First-principles data

formula, space group, system, theory, result
La3Y2, -, "(10-11) film, about 9 Å thick ({733} on the underlying cubic axes)", HSE06, computed band gap 0.00 eV
rhombohedral Ge6SnSe8, "R-3, #148", "sheet, 2 layers", LDA, direction-averaged hole mass m_h (harmonic mean) 1.108 m_e
tetragonal TaV2Mn3, "P4/mmm, #123", -, r2SCAN+rVV10, average DOS within approximately ±0.4 eV of the Fermi level 0.372 states/eV per atom
trigonal MgCdS2, "P3m1, #156", -, DD-r2SCANH, computed largest gap near E_F 3.707 eV; computed energy separation between the highest filled and lowest empty states 3.707 eV
rhombohedral Ru2PtAg, "R3m, #160", -, PET-OMAD-S (machine-learned potential), elastic constant C44 54.88 GPa; polycrystalline Poisson's ratio ν (Hill average) 0.321; longitudinal sound speed in the polycrystalline material 4.885 km s⁻¹; transverse acoustic velocity v_T in polycrystalline form 2.509 km s⁻¹; θ_D^el 342.6 K
PtMn, P4/mmm, "Ni substituting for Mn, 1 in 16", PBEsol, ΔE_sub 0.45 eV
orthorhombic TlFeBr3, "Pnma, #62", "(010) surface, 7.6 Å film", HSE06, magnetic moment per atom 0.80 μB per atom
CdZnO2, Pna21, -, HISS, computed band gap 2.44 eV
Mg2Co2Ge, C2/m, -, PBEsol, average DOS within approximately ±0.4 eV of the Fermi level 0.646 states/eV per atom; largest on-site spin moment 0.000 Bohr magnetons
orthorhombic ZrTi3Ta2Ge4, "Amm2, #38", -, r2SCAN, average DOS within approximately ±0.4 eV of the Fermi level 0.464 states/eV per atom; G_Hill 95.25 GPa; Hill-averaged Young's modulus 238.4 GPa; formation energy referenced to the P4/mbm phases of Ti2TaGe2 and Zr2TaGe2 19.48 meV/atom; polycrystalline Poisson's ratio ν (Hill average) 0.251; longitudinal sound speed in the polycrystalline material 5.694 km s⁻¹
tetragonal Hf2PdCu2, "P4/mbm, #127", "(100) surface, 6.8 Å film", r2SCAN, average DOS within approximately ±0.2 eV of the Fermi level 0.835 states/eV per atom
trigonal Cd2Zn6S5Te3, "P3m1, #156", "Cd(Te)^{×} (site 3 of 3), 48-atom cell", HSE06, average outward displacement of the defect's nearest neighbors 0.023 Å; maximum host-atom displacement 0.247 Å
AgTlO2, R-3m, "(10-10) surface, 9.9 Å film", HSE06, computed band gap 0.00 eV
monoclinic Ba3CaRu2O8Cl, "Cm, #8", middle pair, PBEsol, average DOS within approximately ±0.4 eV of the Fermi level 0.572 states/eV per atom; binding energy E_b of the defect pair (negative for attraction) -0.019 eV
tetragonal Mg6LaCu2, "P4/mmm, #123", -, PBEsol, elastic constant C44 30.76 GPa; polycrystalline Poisson's ratio ν (Hill average) 0.329
rhombohedral Hf2Zr2WC5, "R3m, #160", "Ti(Hf) (site 2 of 2), 25% Ti", PBEsol, average DOS within approximately ±0.4 eV of the Fermi level 0.238 states/eV per atom